compound & case & functional & remark & energy relative to the polar form [meV per 5-atom cell] \\
\hline
2D Ga$_{2}$S$_{3}$ monolayer of the α-In$_{2}$Se$_{3}$ structure type & at -4% biaxial strain, in a form with sixfold metals and the middle anion moved along a lattice vector, on the polar form's lattice & PBEsol & not checked against measurements & 55.80 \\
α-In$_{2}$Se$_{3}$ monolayer & at +4% biaxial strain, in a form with sixfold metals and the middle anion centred (AbCaB), on the polar form's lattice & r²SCAN+rVV10 & not checked against measurements & 253.26 \\
2D In$_{2}$S$_{3}$ monolayer of the α-In$_{2}$Se$_{3}$ structure type & at -4% biaxial strain, in a form with sixfold metals and the middle anion moved towards a lower metal, on the polar form's lattice & r²SCAN+rVV10 & not checked against measurements & -144.36 \\
2D Ga$_{2}$Se$_{3}$ monolayer of the α-In$_{2}$Se$_{3}$ structure type & at +1% biaxial strain, in a form with sixfold metals and the middle anion moved along a lattice vector, on the polar form's lattice & LDA & not checked against measurements & 79.14 \\